Simulation summary

Formula	Space group	Functional	Volume [Å³ per atom]
Fe₄Mo₃O₁₅	R3	r2SCAN+U	16.9